Compound	Space group	Case	Method	Computed minimum direct energy gap [eV]
SnGeSi2O8	#65	-	HSE06@PBE	4.464
Sc3GaZn2O8	#8	fixed Zn2GaAl3O8 cell	GGA-PBE	3.149
farringtonite (Mg3P2O8)	-	strained +1.5% in shear between [100] and [010]	HSE06@PBE	6.942
Be4PbSSe4	#44	-	r2SCANh	1.666
CdZnTe2	#122	-	GLLB-SC	1.699
bismuth sulphide	-	ultrathin sheet	GGA-PBE	1.466
Li3As	P63/mmc	-	GW (G0W0 from PBE)	2.537
Zr2PbBaO6	#25	-	HSE	4.982